Computed values

We ran r2SCAN+rVV10, with faces that a learned potential relaxed and DFT didn't on Ca3O6PdSn (C2/c) and found that its formation energy of a 5 nm particle, from slabs that a learned potential relaxed and DFT didn't is -2.281 eV per atom.
When BiO3Rb (Pnma) is calculated with r2SCAN, with faces that a learned potential relaxed and DFT didn't, the formation energy of a 5 nm particle, from slabs that a learned potential relaxed and DFT didn't is -1.110 eV per atom.
We ran r2SCAN, with faces that a learned potential relaxed and DFT didn't on NaSc6N2 (P3) and found that its formation energy of a 5 nm particle, from slabs that a learned potential relaxed and DFT didn't is -0.770 eV per atom.
We ran r2SCAN+U, with faces that a learned potential relaxed and DFT didn't on FeO4Zn3 (Pmn21) and found that its formation energy of a 5 nm particle, from slabs that a learned potential relaxed and DFT didn't is -1.501 eV per atom.
We ran r2SCAN+rVV10, with faces that a learned potential relaxed and DFT didn't on orthorhombic copper germanate and found that its formation energy of a 5 nm particle, from slabs that a learned potential relaxed and DFT didn't is -1.329 eV per atom.
When V11O17 (R-3m) is calculated with r2SCAN, with faces that a learned potential relaxed and DFT didn't, the formation energy of a 5 nm particle, from slabs that a learned potential relaxed and DFT didn't is -2.459 eV per atom.
When ZnSnP2 (zinc tin phosphide) (Pna21) is calculated with r2SCAN+rVV10, with faces that a learned potential relaxed and DFT didn't, the formation energy of a 5 nm particle, from slabs that a learned potential relaxed and DFT didn't is -0.083 eV per atom.
We ran r2SCAN, with faces that a learned potential relaxed and DFT didn't on Ge4N16Ti19 (R-3m) and found that its formation energy of a 5 nm particle, from slabs that a learned potential relaxed and DFT didn't is -1.497 eV per atom.
We ran r2SCAN, with faces that a learned potential relaxed and DFT didn't on O5Sr3V (P4/ncc) and found that its formation energy of a 5 nm particle, from slabs that a learned potential relaxed and DFT didn't is -2.866 eV per atom.
We ran r2SCAN+rVV10, with faces that a learned potential relaxed and DFT didn't on Li2CuSbS4 (I-42m) and found that its formation energy of a 5 nm particle, from slabs that a learned potential relaxed and DFT didn't is -0.669 eV per atom.